Calculated properties

[LAK on r²SCAN geometries] amorphous In-Ga-Zn-O (In:Ga:Zn = 1:1:2), Zn atom (bonded to 4 O at 1.91 to 2.31 Å), pristine, quenched model 5 (remark: such values missed their lab check; a learned potential made the glass): C_Q (e²qQ/h) of ⁶⁷Zn = 37.2 MHz
[r²SCAN ΔSCF on r²SCAN+rVV10 geometries] bare w-ZnO(10-10), surface Zn atom (bonded to 3 O, and to N of the adsorbate; 0.1 Å above the adsorbate-free surface's top heavy atom; one of 2 alike) beside the adsorbed product of the step Hf(NEtMe)4 → Hf(NEtMe)3* + NEtMe*, coverage = 0.75/nm2 (remark: its lab check passed, but had no case like this; the product may have lower forms): Zn 2p3/2 BE shift from the substrate signal = -0.05 eV, Zn 2p3/2 XPS shift due to initial-state effects, measured from the substrate's own peak = 0.00 eV, relaxation contribution to the Zn 2p3/2 chemical shift with respect to the substrate peak = -0.05 eV
[rev-vdW-DF2//r²SCAN+rVV10] H-terminated Si(110) except at the reaction site, reaction Ga(C2H5)3(g) → Ga(C2H5)2* + C2H5* (dissociative adsorption) at two bonded surface atoms (bare Si and bare Si), surface cell area 1.25 nm² (remark: not checked against measurements): E_ads before reaction (negative = bound) = -1.01 eV, ΔE_rxn from the separated reactants to the product = -2.90 eV
[transition-state theory on HSE06-D3(BJ)//r²SCAN+rVV10] β-Si₃N₄(0001) surface with OH and NH densities of 6.0 and 6.0 nm⁻², respectively, reaction C3H9Si* + H2O → C3H10OSi + H* at a full inhibitor layer of (dimethylamino)trimethylsilane (bound by SiMe3(NMe2) + H* → SiC3H9* + C2H7N; 2.0 per nm²), 1.50 nm² surface unit cell, gas-phase pressure of 10 Pa (remark: r2SCAN+rVV10 missed its lab check on layers' densities and losses; the slab has a lower form): log10 of the net turnover frequency in s⁻¹ at 150 °C, neglecting competing reactions = -14.6, log10 of the net turnover frequency in s⁻¹ at 250 °C, neglecting competing reactions = -11.7, log10 of the net turnover frequency in s⁻¹ at 350 °C, neglecting competing reactions = -9.8, log10 of the net turnover frequency in s⁻¹ at 450 °C, neglecting competing reactions = -8.4
[ωB97M-V/SMD//B3LYP-D4 with no outer waters] aqueous-phase [Ni(C₃H₅O₃)(H₂O)₄]+, octahedral, triplet, ligand bound by 1 alcohol OH and 1 carboxyl O, protonated at coordinated alcohol O; ligand, in any protonation state: L-lactate: Wiberg bond order between nickel and the coordinated carboxyl oxygen = 0.21, Wiberg bond order from Ni to the ligand's alcohol OH = 0.16, Ni–OH2 Wiberg bond index = 0.16
[B2GP-PLYP-D3(BJ)//ωB97X-D3(BJ)] OH⁻ + MgH fragmentation channel in DEA to gaseous MgH(OH) (remark: not checked against measurements): thermochemical threshold E_th(0 K) = 2.99 eV
[r²SCAN ΔSCF] amorphous Ga2O3, Ga atom (with a share of the trapped electrons; neighbours O at 1.85, 1.93, 2.04 and 2.12 Å; nearest metal Ga at 2.48 Å; 2.69 Å from the defect) at interstitial H (charge -1; as a hydroxyl; nearest metals Ga at 2.4 Å, Ga at 2.7 Å, Ga at 3.6 Å, Ga at 3.7 Å and Ga at 3.7 Å) (remark: not checked against measurements; a learned potential made the glass; metals trap two of the electrons, and in HSE06 such forms are almost never as stable as charge +1; without the cell's charged background, about 0.2 eV higher per unit of positive charge): Ga 2p chemical shift in binding energy, referenced to the average of all Ga sites in the defect-free film = -0.60 eV
[r²SCAN+rVV10] epitaxial Ni strained to the in-plane lattice of Au(111), 1 ML coverage (remark: the program warned about an electronic state): electronic work function (EWF) = 5.00 eV, d_min(first layer–Au_sub) = 2.60 angstrom, Bader atomic charge averaged over the first layer = 0.18 e, abs(m_s) per atom in the topmost layer, Hirshfeld partitioning = 0.87 Bohr magnetons, top-layer d-band center, ε_d − E_F = -1.51 eV
[r²SCAN ΔSCF on r²SCAN+rVV10 geometries] a-InGaZnO₄ (6.9 OH/nm²), Si atom (bonded to 2 H and 2 I, and to O of the surface) of intact adsorbed SiH2I2, coverage = 0.86/nm2 (remark: not checked against measurements; one small patch, and a learned potential made the glass; the surface is metastable, as it has a lower form; at best metastable, as a reacted form is lower): Si 2p3/2 BE shift relative to gas-phase SiH₂I₂ (Si bonded to 2 H and 2 I) = -1.01 eV, initial-state term of the Si 2p3/2 BE shift against Si with bonds to 2 H and 2 I in SiH₂I₂ vapour = 0.08 eV, screening part of the silicon 2p3/2 core-level shift measured from Si with 2 H and 2 I bonded neighbours in SiH₂I₂ vapour = -1.09 eV
[transition-state theory on r²SCAN+rVV10] a-Al₂O₃ (7.2 OH/nm²), reaction O-H* + GeCl4 → O-GeCl3* + HCl, 1.11 nm² surface unit cell, gas-phase pressure of 10 Pa (remark: this method missed its lab check on sticking probabilities; includes a surface proton's move; one patch of a glass that a learned potential made; the slab has a lower form): log10 of the net turnover frequency in s⁻¹ at 150 °C, neglecting competing reactions = 4.2, log10 of the net turnover frequency in s⁻¹ at 250 °C, neglecting competing reactions = 4.2, log10 of the net turnover frequency in s⁻¹ at 350 °C, neglecting competing reactions = 3.9, log10 of the net turnover frequency in s⁻¹ at 450 °C, neglecting competing reactions = 3.5
[DD-RSH-CAM] 2H-MoSe₂ (P6₃/mmc, #194), Y_Mo (remark: a charge may not be stable; this method missed its lab check): trap level E_t − E_v (2−/3−) = 1.32 eV, trap depth E_c − E_t (2−/3−) = 0.07 eV
[CCSD(T)//ωB97X-D3(BJ)] OH⁻ + W(OH)₃ fragmentation channel in DEA to gaseous W(OH)₄ (remark: not checked against measurements; a ground state's spin is unsure): thermochemical threshold E_th(0 K) = 2.64 eV
[rev-vdW-DF2] adsorbed AlCl₃ on bare Ta(110), coverage 0.81 per nm², reacted: split into Al (on Ta) and 3 × Cl (on Ta), 3 Al-Cl bonds opened: shortest Al_ads–Ta_surf bond distance = 2.65 angstrom
[harmonic transition-state theory on r²SCAN+rVV10//rev-vdW-DF2] reaction Ru(CH2CHCHCH2)(PhEt)* → Ru(CH2CHCHCH2)* + PhEt* on Ru(0001) precovered with 7.5 H per nm², 1.59 nm² cell, PhEt: ethylbenzene (remark: the same calculation in rev-vdW-DF2 missed its lab check on clean surfaces' barriers; the barrier may be far too high, as the path may not begin at the reactant's lowest pose; may be too fast, as any rise to the separated fragments isn't counted): log10(k_f/s⁻¹) at 200 °C = 8.3, log10(k_f/s⁻¹) at 300 °C = 9.1, log10(k_f/s⁻¹) at 400 °C = 9.6, log10 of the reactive sticking probability at 300 °C, assuming no blocking by the layer = 0.0
[r2SCAN] P on the Mo site at the (103)[010] symmetric tilt grain boundary in C11b MoSi₂, preferred segregation site, areal solute density 1/0.99 nm⁻²: distance from the P solute to the nearest Si atom = 2.26 angstrom, distance from the P solute to the nearest Mo atom = 2.70 angstrom, Bader charge on the P solute atom = -1.46 e, Voronoi atomic volume of segregated P = 13.9 Å3
[r²SCAN+rVV10] a free-standing (101) film of 6 cation layers cut from tetragonal (P42/nmc) HfO2, indexed on a 3.6 × 3.6 × 5.2 Å cell, bare, doped with 1 Mg for Hf and 1 O vacancy per 45 Å² cell, dopants in the second cation layer (remark: this method missed its lab check; the doped film is only metastable; includes the doped film's leaving its phase with the dopants in the middle): segregation energy from the film's middle (negative if favorable) = 0.482 eV per Mg
[r²SCAN on r²SCAN+rVV10 geometries] N in place of O at the 180° domain wall on (010) in polar orthorhombic (Pca21) HfO2, with the tetragonal pattern kept and the polar layers in register, at -1% biaxial strain across the polar axis, charge -1, defect at (0.25, 0.75, 0.25) of the non-polar parent's cell, 3-fold O site, one defect per 53 Å² of wall (remark: not checked against measurements; uncorrected for its images' field, which can attract the wall): abs(E_domain 1 − E_domain 2) of the defect = 0.001 eV
[PBEsol] La/Nb co-doped tetragonal HfO₂ (P42/nmc) with 6.25% La and 6.25% Nb on the cation sites, polar-phase (001) in-plane lattice, ε_∥ = 0%, this phase in its lowest-energy epitaxial orientation, single quasirandom Hf₂₈La₂Nb₂O₆₄ supercell (remark: not checked against measurements; the tetragonal cell is distorted, and is tetragonal only on average): ε_∞ (mean) = 5.22
[scalar-relativistic PBE0] isolated system of one neutral argon atom and one neutral tin atom, pair energy minus the sum of the isolated-atom energies, lowest state found (remark: not checked against measurements): interaction energy at a separation of 1.2 Å = 71.51 eV, interaction energy at a separation of 1.3 Å = 49.48 eV, interaction energy at a separation of 1.4 Å = 34.11 eV, interaction energy at a separation of 1.5 Å = 23.43 eV, interaction energy at a separation of 1.6 Å = 16.07 eV, interaction energy at a separation of 1.8 Å = 7.559 eV
[HSE06] quartz (SiO₂) (P3₂21, #154), Ptᵢ, energetically preferred configuration in each charge state (remark: not checked against measurements): change in defect formation energy at -1.5% volumetric strain under hydrostatic deformation, charge state 0 = 74 meV, change in defect formation energy at +1.5% volumetric strain under hydrostatic deformation, charge state 0 = -72 meV, strain-induced shift in formation energy under -2% in-plane biaxial strain on (001), charge state q = 0 = 180 meV, strain-induced shift in formation energy under +2% in-plane biaxial strain on (001), charge state q = 0 = -152 meV, formation energy at -1% strain under [100] uniaxial stress relative to the unstrained crystal, charge state 0, energetically most favourable orientation = 22 meV, formation energy at +1% strain under [100] uniaxial stress relative to the unstrained crystal, charge state 0, energetically most favourable orientation = -71 meV
[HSE06 on r²SCAN geometries] amorphous In-Ga-Zn oxide (In:Ga:Zn = 1:1:4), Zn atom (bonded to 4 O at 1.91 to 2.00 Å), defect-free, quenched sample 4 (remark: such values missed their lab check; a learned potential made the glass): C_Q (e²qQ/h) of ⁶⁷Zn = 22.9 MHz
[r²SCAN+rVV10//rev-vdW-DF2] COOH/θ-CuAl₂(001) (Al-terminated) (remark: the same calculation in rev-vdW-DF2 missed its lab check): E_form (ref. H₂O(g), CH₄(g), H₂(g)) = 1.34 eV
[PBEsol ΔSCF on r²SCAN geometries] ordered Hf₀.₅Zr₀.₅O₂ (Pc, #7), Sc_Hf, polar orthorhombic phase, Hf and Zr in alternate (001) planes, charge -1, atom: O with 2 Zr at 2.10 to 2.24 Å, 1 Hf at 2.19 Å and 1 Sc at 2.19 Å, 2.2 Å from the defect (remark: such values missed their lab check): O 1s binding energy shift with respect to the corresponding site in the pristine bulk = -0.41 eV, O 1s core-level binding energy shift relative to the average over O sites in the perfect crystal = -0.18 eV
[r²SCAN+rVV10] single Na adatom on free-standing pristine monolayer h-BN under 6% biaxial tensile strain, at its landing site: Bader partial charge of sodium = 0.12 e, Hirshfeld magnetic moment of Na = 0.82 Bohr magnetons, total spin moment M_tot = 1 Bohr magnetons, r_min(Na–N) = 3.52 angstrom, r_min(Na–B) = 3.80 angstrom
[rev-vdW-DF2] 3-layer WSe₂ slab with the stacking sequence AbA BcB CaC, site letters run upward, cations lowercase and anions uppercase, doped between two symmetric gate electrodes, Fermi statistics at 300 K, nuclei fixed (remark: not checked against measurements): fraction of free carriers localised on layer 1 from the bottom at a hole concentration of 3×10¹³ cm⁻² = 0.19, fraction of free carriers localised on layer 2 from the bottom at a hole concentration of 3×10¹³ cm⁻² = 0.48, fraction of free carriers localised on layer 3 from the bottom at a hole concentration of 3×10¹³ cm⁻² = 0.33, fraction of free carriers localised on layer 1 from the bottom at a hole concentration of 1×10¹³ cm⁻² = 0.16, fraction of free carriers localised on layer 2 from the bottom at a hole concentration of 1×10¹³ cm⁻² = 0.55, fraction of free carriers localised on layer 3 from the bottom at a hole concentration of 1×10¹³ cm⁻² = 0.29
[PBE0-D3(BJ)//ωB97X-D3(BJ)] gaseous GeHMe, name: hydrido(methyl)germanium (remark: not checked against measurements): vertical ionization potential = 8.69 eV, adiabatic IE = 8.27 eV, electron affinity (vertical) = 0.75 eV, adiabatic electron affinity = 0.83 eV, anion vertical detachment energy = 0.85 eV
[r2SCAN] an O vacancy near the interface of amorphous SiO2 on amorphous InGaZnO4, 0.1 Å into the amorphous SiO2 from interface 2, at a site bonded to 2 In + 1 Si (remark: one site in one model; one charge is only metastable; a nearby site is lower; a lower state of another sort isn't counted; the same calculation in HSE06 missed its lab check): ε(+2/+1) − E_VBM, a-InGaZnO₄ = 1.54 eV
[ωB97M-V//ωB97X-D3(BJ)] the gas-phase dissociative electron attachment e⁻ + TaF3(OH) → TaF3 + OH⁻ (remark: not checked against measurements): thermochemical threshold E_th(0 K) = 2.95 eV
[PBE0-D3(BJ)//ωB97X-D3(BJ)] reaction CH₂FI(g) → CH₂F(g) + I(g) (remark: not checked against measurements): D_0 = 2.25 eV
[r²SCAN+rVV10] hydrogen-covered (100) face of Si₀.₅Ge₀.₅ (2×1 phase, one H bound to each dimer atom), band of the bend of GeH bonded to three Si (2 modes per cell) at the reacting site after the step Si-H* + MoO2Cl2 → Si-MoO2Cl* + HCl, 1.2 nm² supercell (remark: not checked against measurements; this method's intensities are noisy on Si and Ge, and weak ones by twofold or more; one random arrangement of the alloy; the product may have lower forms): infrared intensity I_⊥ (per cell, field perpendicular to the surface plane) = 0.1 km/mol
[ωB97X-D3(BJ)] gaseous SOF3, name: trifluorooxosulfur: zero-point energy = 0.336 eV, minimum harmonic frequency ω_min = 230 cm-1, maximum harmonic wavenumber ν̃_max = 1374 cm-1
[PBE0-D3(BJ)//ωB97X-D3(BJ)] gas-phase reaction CH3CH2SH + Si(O)(OSiH3)3 → CH2CH2SH + Si(OH)(OSiH3)3, second reactant: a molecular model of a non-bridging oxygen, which is an Si-O radical; surface modeled: silica (remark: not checked against measurements): enthalpy barrier at 298 K with respect to the free reactants on the doublet potential energy surface = -29.2 kJ/mol